1. MgGa2Se4 (R-3m): r2SCAN and r2SCAN+rVV10 highest longitudinal-optic (LO) polar mode frequency 338 1/cm
2. Ta$_{3}$P$_{6}$TeO$_{24}$ (R3, No. 146): r2SCAN axial strain ε$_{a}$ (%) at a volume strain of 1% 0.22, relative change in cell parameter c (%) for a relative volume change of 1% 0.57